Calculated properties

* ZnF2(110) with one added ZnF2 unit, reaction Zn* + 2 F* + Sn(acac)2(g) → ZnF(acac)(g) + SnF(acac)(g) at the added Zn atom (originally bonded to 5 F), 1.65 nm² cell: HSE06-D3(BJ)//r2SCAN+rVV10 (remark: r2SCAN+rVV10 missed its lab check on which materials etch) overall reaction energy per atom removed 1.37 eV
* a single Pd adatom on Cu(100), unreacted with the surface: r2SCAN+rVV10 (remark: this method missed its lab check) binding energy against the free atom (positive if bound) 3.98 eV
* the aqueous equilibrium [Al(H2O)6]³⁺ + HO2⁻ ⇌ [Al(HO2)(H2O)5]²⁺ + H2O, ligand, in any protonation state: peroxide: ωB97M-V/C-PCM//B3LYP-D4 with no outer waters (remark: the same calculation in ωB97M-V/SMD missed its lab check) log10 of the binding constant at 25 °C 28.7
* reaction CH3C(CH2)CHC(CH3)CH2O* → dmpd* + O* on Ru(0001), dmpd: 2,4-dimethylpentadienyl: harmonic transition-state theory on optB88-vdW//rev-vdW-DF2 (remark: the same calculation in rev-vdW-DF2 missed its lab check on barriers) log10 of the forward rate constant in s⁻¹ (200 °C) 7.0, log10 of the forward rate constant in s⁻¹ (300 °C) 8.2, log10 of the forward rate constant in s⁻¹ (400 °C) 9.1, log10 of the backward rate constant in s⁻¹ (300 °C, per site at unit coverages) -2.2